Computed values

orthorhombic H4Na2Zn (Pmn2_1) by r2SCAN → theoretical density 1.91 g/cc, energy above the lowest-energy combination of other phases 16 meV/atom, energy of cohesion 2.07 eV per atom
tetragonal CrMgO4V (P4_122) by r2SCAN+U → theoretical density 4.31 g/cc, energy above the lowest-energy combination of other phases 3 meV/atom